Calculated properties

When an O atom (bonded to 2 In and 1 Ga; 3.72 Å from the defect) at an O vacancy holding one H (charge -1; as H on metal; the missing O was bonded to 3 In and 1 Ga; nearest metals In at 1.6 Å, Ga at 1.7 Å, In at 2.4 Å, In at 2.4 Å and Ga at 3.6 Å) in amorphous In-Ga oxide (In:Ga = 1:1) is calculated with r²SCAN (remark: such values missed their lab check; a learned potential made the glass; metals trap two of the electrons, and in HSE06 such forms are almost never as stable as charge +1), the quadrupole coupling C_Q of ¹⁷O is 4.54 MHz and the field-gradient asymmetry η is 0.28.